Task: estimate the r2SCAN result for orthorhombic WSi [#63].
Answer: E_f 0.0 eV atom⁻¹